Computed values

r²SCAN run on c-BN, Si at an interstitial site (Siᵢ), uncharged finished: on-site force constant of Si along the softest direction = 31.1 eV/Å², intermediate principal on-site spring constant k_mid of silicon = 43.1 eV/Å², largest eigenvalue of the on-site force-constant matrix of Si = 44.5 eV/Å²
r²SCAN run on AlSc [Pm3̄m], substitutional Al on the Sc sublattice paired with a single Sc vacancy (remark: not checked against measurements) finished: association energy (Sc vacancy and Al on Sc's site, energy cost of separating the pair) = 0.25 eV